Pt$_2$Bi$_2$O$_7$ (Fd$\bar{3}$m)
functional: DFT-PBEsol
ε(0): 27